DFT results

According to HSE06 (relaxed in HSE06), H interstitial in amorphous In-Sn-O (In:Sn = 5:1) (155-atom supercell, sample 6) (remark: a learned potential made the glass; the activation energy is too high, to judge by measurements on In-Ga-Zn oxides) has a percolation threshold energy for long-range hopping above the most stable site, charge state +1 of 1.26 eV.
At the PBEsol on HSE06 geometries level, a N–vacancy defect pair (N(P)–Va(In)) in InP (charge -2, spin 1/2, about Cs symmetry, nucleus: P with 4 In at 2.56 to 2.58 Å, 4.06 Å from the atom with the most spin, mean of 2 alike) shows an atomic spin population (Voronoi partitioning) of 0.045 electrons.
According to PBEsol on r2SCAN geometries, a Re interstitial (Re(i)) in hexagonal MoP (space group #187) (remark: not checked against measurements) has a dissolution energy of Re, referenced to bulk Re of 7.64 eV.
At the HSE06 ΔSCF on r2SCAN geometries level, a C–Si defect pair (C(O)–Si(Hf)) in HfZrO4 (space group #7) (polar orthorhombic phase, Hf and Zr in alternate (001) planes, charge +2, on the O site with 2 Hf at 2.12 to 2.24 Å and 2 Zr at 2.15 to 2.26 Å, atom: O with 1 Si at 1.69 Å, 1 Zr at 2.19 Å and 1 Hf at 2.25 Å, 1.7 Å from the defect) (remark: such values missed their lab check) shows an O 1s BE shift referenced to the same crystallographic site in the pristine host of 0.87 eV and an O 1s BE shift referenced to the mean over O sites in the pristine host of 0.63 eV.
According to RPBE ΔSCF on r2SCAN+rVV10 geometries, a C atom (bonded to 3 H and N; one of 4 alike) of intact adsorbed Zr(NEtMe)4 on clean NiSi(010) surface (indexed in Pnma with b as the shortest axis) (at a coverage of 0.44/nm²) (remark: its lab check passed, but had no case like this; the thin slab distorts; the surface is metastable, as it has a lower form; partly dissociated, with a bond stretched by over 18%) has a C 1s core-level binding energy (CLBE, Fermi-level reference, aligned to one measured peak) of 285.28 eV.
At the DD-r2SCAN level, Al on Si's site next to B on Si's site in alpha-quartz SiO2 (space group P3221) (in its lowest form at each charge) (remark: the pair may not be bound; not checked against measurements) shows a lowest of the three principal elastic dipole components, charge -2, Fermi level pinned to the VBM (positive = lattice dilation) of -3.4 eV, a P2 (principal elastic dipole components ordered P1 ≤ P2 ≤ P3, positive = expansive), q = -2, EF = E_VBM of -2.7 eV and a maximum eigenvalue of the elastic dipole tensor Pij for q = -2 and EF = E_VBM (positive = expansive) of 2.3 eV.
At the DFT-r2SCAN level, Si on Al's site near the interface of amorphous Al2O3 on amorphous SiO2 (4.9 Å into the amorphous Al2O3 from interface 2, at a site bonded to 5 O, Fermi level at the VBM of amorphous Al2O3, against Si and fcc Al) (remark: one site in one model; includes a wider rearrangement of the stack; not converged with the cell's size; not checked against measurements) shows a formation energy (q = -1) of 7.34 eV.
According to DFT-HSE06, a substitutional Fe impurity (Fe(C)) in cubic diamond (C) (charge -1, spin 1/2, about C3v symmetry, nucleus: C with 4 C at 1.54 to 1.55 Å, 3.04 Å from the atom with the most spin, mean of 3 alike) has an isotropic ¹³C hyperfine coupling constant of 4.38 MHz, a b(¹³C) (where A∥ = a + 2b) of 0.76 MHz, an atomic spin population (Voronoi partitioning) of 0.002 electrons and a s-orbital spin population in the atom's PAW sphere of 0.001 electrons.
At the RPBE level, a near-interface Ga dangling bond backed by three N, Al2O3 on Al0.25Ga0.75N(0001) (0.9 Å into the Al0.25Ga0.75N from interface 1, the Ga face, (0001), of Al0.25Ga0.75N against Al2O3, total charge 0, reaction: among the atoms of Ga-F + H2O, a step that breaks Ga-F, O-Al, Al-F and O-H and forms O-H, Al-O and Al-F) (remark: one path at one site in one model; a more direct path may be much lower; the reactants have a lower arrangement; not checked against measurements) shows an energy barrier from the initial state to the transition state of 0.90 eV.
According to r2SCAN+rVV10, the reaction Ca-O + H2 → Ca-H + H-O of one molecule with one Ca-O bond in amorphous-phase CaMgSi2O6 (at one 2.33 Å bond picked as typical, with the attacked Ca bonded to 8 O, and the leaving O to 1 Si, 1 Mg and 2 Ca at angles of 84°, 91° and 140° to the bond, in the product) (remark: a learned potential made the glass; other bonds change too) has a Bader charge on the attacked Ca atom of 1.63 e, a Bader charge on the leaving O atom of -1.50 e, a Bader charge on the attacking H atom of the molecule of -0.62 e and a Bader charge of the transferred hydrogen of 0.54 e.
At the LAK on r2SCAN geometries level, a Zn atom (neighbours O at 1.97, 2.02, 2.03 and 2.03 Å; nearest metal Zn at 2.69 Å; 2.05 Å from the defect) at an O vacancy holding one H (charge 0; as H on metal; the missing O was bonded to 4 Zn; nearest metals Zn at 1.9 Å, Zn at 2.1 Å, Zn at 2.1 Å, Zn at 2.7 Å and Zn at 3.3 Å) in amorphous In-Zn-O with In:Zn = 1:3 (remark: a learned potential made the glass; the structure isn't a minimum in HSE06; it may ionize in a larger cell; this form is never the stable one in HSE06) shows a s-orbital spin population in the atom's PAW sphere of 0.004 electrons, a p-orbital spin population in the atom's PAW sphere of 0.002 electrons and a l = 2 spin population in the atom's PAW augmentation sphere of 0.001 electrons.
According to ωB97M-V//ωB97X-D3(BJ), the gas-phase abstraction Rh(EtCp)(cod) + OH → Rh(cyclo[CH2CH2CHCHCH2CHCHCH])(EtCp) + H2O (cod: 1,5-cyclooctadiene) has a ratio of the Eckart tunneling-corrected to the uncorrected rate constant for the highest TS at 100 °C of 1, a ratio of the Eckart tunneling-corrected to the uncorrected rate constant for the highest TS at 200 °C of 1, a ratio of the Eckart tunneling-corrected to the uncorrected rate constant for the highest TS at 300 °C of 1 and a ratio of the Eckart tunneling-corrected to the uncorrected rate constant for the highest TS at 400 °C of 1.
According to r2SCAN+rVV10 with HSE06 band edges, Er at the Bi position (Er(Bi)) in monoclinic BiSbTe3 (space group #10) (ordered alloy, Δμ_Er = 0 eV and Δμ_Bi = 0 eV relative to the elemental phases) (remark: an unsure finite-size correction; the guest's 4f shell is frozen; not checked against measurements) has an E_form at the VBM (q = 0) of -3.19 eV and an E_form (EF at midgap) of -3.19 eV.
At the B3LYP-D4/C-PCM with no outer waters level, the monocation [Bi(H3SiO4)2(H2O)3]⁺ in water solution (roughly square pyramidal, singlet, ligand bound by 2 O, protonated at O ×6; ligand, in any protonation state: silicate) shows a shortest Bi–O bond distance to the ligand of 2.126 angstrom, a longest bond length from Bi to the ligand's O of 2.160 angstrom, a shortest Bi–Ow bond distance of 2.451 angstrom and a longest Bi–O(H2O) bond of 2.686 angstrom.
According to r2SCAN+rVV10, the etch step (*Ge)2(*GeH)GeF + F2(g) → (*Ge)2GeF2 + *GeHF (F2 breaking the Ge-Ge dimer bond) on Ge(100)-(2×1):H with one H per dimer atom (simulation box with 1.28 nm² in-plane area) has a zero-point vibrational energy (ZPVE) contribution to the reaction energy from isolated reactants to product of 0.05 eV.
According to DFT-HSE06, Al on Ga's site next to Mn on Ga's site in wurtzite GaN (space group P63mc) (charge 0, spin 2, about Cs symmetry, nucleus: Ga with 4 N at 1.94 to 1.95 Å, 3.2 Å from the atom with the most spin, mean of 2 alike) has an atomic spin population (Voronoi partitioning) of 0.010 electrons, a s-orbital spin population in the atom's PAW sphere of 0.004 electrons, a p-orbital spin population in the atom's PAW sphere of 0.007 electrons and a d contribution to the site's PAW-sphere spin magnetisation of 0.001 electrons.
According to HSE06 ΔSCF on r2SCAN+rVV10 geometries, a C atom (bonded to 2 F and C) of intact adsorbed hexafluorobutadiene on clean monoclinic HfO2(001) surface (at a coverage of 0.95/nm²) (remark: not checked against measurements; the surface is metastable, as it has a lower form; at best metastable, as a reacted form is lower; a bond of the surface opens) has a C 1s binding energy shift relative to C bonded to 2 F and C in gas-phase C4F6 of -0.66 eV.
At the ωB97X-D3(BJ) level, gaseous Zr(OMe)4(SMe2) (name: (dimethyl sulfide)tetramethoxozirconium) shows a minimum Zr–O distance between central atom and ligand of 1.935 angstrom, a maximum centre-to-ligand Zr–O distance of 1.985 angstrom, an internuclear separation R(Zr–S) of 2.839 angstrom, a smallest O–Zr–O bond angle of 98 degrees, a ∠(O–Zr–O)_max of 118 degrees and a smallest angle between Zr–O and Zr–S bonds at the same Zr atom of 78 degrees.
According to harmonic transition-state theory on rev-vdW-DF2, the decomposition of adsorbed WO2Cl2 to adsorbed WOCl2 and adsorbed O on silicon-terminated tetragonal WSi2(112) with 14.5 extra silicon atoms preadsorbed per square nanometer (slab area 1.24 × 10⁻¹⁴ cm² per cell) (remark: this method missed its lab check on clean surfaces' barriers; the saddle has no imaginary mode on a rigid slab; the search may have missed a lower arrangement of the layer; the saddle is mainly another motion than the bond's breaking; may be too fast, as any rise to the separated fragments isn't counted) has a log10 of the probability of reaction per surface impingement from the gas at 300 °C of 0.0.
At the TASK level, a vacant O site with 2 neighboring Hf exchanged for 2 La near the boundary between an amorphous HfO2 film and the underlying amorphous In2O3 (5.4 Å into the a-HfO2 from interface 1) (remark: one site in one model; a metastable level in HSE06; involves a charge at which the stack's own anions bond to each other; the same calculation in HSE06 missed its lab check) shows a thermodynamic transition level ε(+2/+1) relative to the valence band maximum of amorphous In2O3 of 0.81 eV.
At the HSE06 on r2SCAN geometries level, an O atom (bonded to 1 Ga and 2 Zn; 2.74 Å from the defect) at an O vacancy (charge +2; the missing O was bonded to 1 Ga and 2 Zn; nearest metals Zn at 2.4 Å, Ga at 2.4 Å, Zn at 3.0 Å, Zn at 3.2 Å and Zn at 3.5 Å) in amorphous Ga-Zn-O with Ga:Zn = 1:2 (remark: such values missed their lab check; a learned potential made the glass) shows a C_Q(¹⁷O) of 5.76 MHz.
At the PBEsol ΔSCF on HSE06 geometries level, a Zn atom (bonded to 4 O at 1.94 to 2.22 Å and 1 Cl at 2.43 Å; bonded to the added Cl; 0.2 Å into the amorphous InGaZnO4 from the interface) at an O vacancy with added Cl (charge +1; 2.5 Å into the amorphous InGaZnO4 from the interface) in a stack of all-amorphous SiO2-on-InGaZnO4 stack (remark: atoms' shifts narrowly missed their lab check; one small model of the interface; includes a wider rearrangement of the stack) shows a Zn 2p CLS vs. the same atom with the defect absent of 0.62 eV, an initial-state component of the Zn 2p CLS vs. the same atom in the defect-free cell of 0.66 eV and a final-state (screening) contribution to the Zn 2p binding energy shift relative to the same atom in the defect-free structure of -0.04 eV.
According to ωB97M-V//ωB97X-D3(BJ), gaseous NbF4(PMe3) (name: tetrafluoro(trimethylphosphine)niobium) (remark: not checked against measurements) has an adiabatic ionization energy (AIE) of 6.72 eV.
According to r2SCAN+rVV10, the reaction O-Hf(NMe2)3* + H2O → O-Hf(NMe2)2(OH)* + HNMe2 (co-reactant's ligand exchange; following O-H* + Hf(NMe2)4 → O-Hf(NMe2)3* + HNMe2; the grafted Hf is bonded to one O and one OH of the surface) on amorphous Ta2O5 with 4.7 OH/nm² (slab model with a 1.27 nm² lateral cell) (remark: one patch of a glass that a learned potential made; the starting surface has a lower form) has a ΔZPE‡ (transition state minus adsorbed state) of -0.02 eV, a ZPE correction to the transition state energy, referenced to the separated reactants of 0.10 eV and a ZPE correction to the adsorption energy of the unreacted adsorbed state of 0.13 eV.